1. Ba-Mo co-doped m-ZrO₂ (P21/c), 3.12 cat% Ba and 3.12 cat% Mo, fully relaxed, single Zr₃₀BaMoO₆₄ SQS: LDA (remark: not checked against measurements) energy relative to the polar Pca21 phase -29.1 meV per formula unit
2. hydroxylated monoclinic HfO2(001), with 7.6 bridging OH per nm², O atom (in C5HF6O2; bonded to C; accepting 2 H bonds from O) of reacted hexafluoroacetylacetone (enol) (split into C5HF6O2 (on Hf) and H (on O)), coverage 0.95 per nm²: r²SCAN ΔSCF on r²SCAN+rVV10 geometries (remark: not checked against measurements; other products may be lower) core-level O 1s binding-energy shift (relative to O bonded to C in gaseous Hhfac) -2.00 eV, initial-state part of the O 1s shift (relative to O bonded to C in gaseous Hhfac) -0.76 eV, final-state (screening) part of the O 1s shift (relative to O bonded to C in gaseous Hhfac) -1.24 eV
3. cubic scandium sesquioxide (Ia3̄), defect pair of Zr replacing Sc and a H interstitial (Zr_Sc–Hᵢ), lowest formation energy configuration for each q: HSE06 (remark: the pair may not be bound; not checked against measurements) relaxation volume (charge +2, Fermi level at the valence band top) 5.0 Å³, relaxation volume (charge +2, Fermi level at the conduction band bottom) 7.6 Å³, slope of the formation energy with tensile biaxial strain in the (001) plane (charge +2, Fermi level at the valence band top, minimum over orientations) -87 meV/%, slope of the formation energy with tensile biaxial strain in the (001) plane (charge +2, Fermi level at the valence band top, maximum over orientations) -23 meV/%, slope of the formation energy with tensile strain under uniaxial stress along [110] (charge +2, Fermi level at the valence band top, minimum over orientations) -42 meV/%, slope of the formation energy with tensile strain under uniaxial stress along [110] (charge +2, Fermi level at the valence band top, maximum over orientations) 4 meV/%
4. α-aluminum(III) oxide (R3̄c), defect pair of Ga replacing Al and an Al vacancy (GaAl–VAl), charge -2, spin 1/2, about C1 symmetry, nucleus: Ga with 6 O at 1.81 to 2.19 Å, part of the defect, 4.13 Å from the atom with the most spin: HSE06 (remark: the isotropic part lacks core polarization) principal ⁶⁹Ga hyperfine value (smallest in size) -1.72 MHz, principal ⁶⁹Ga hyperfine value (middle in size) -2.55 MHz, principal ⁶⁹Ga hyperfine value (largest in size) -2.71 MHz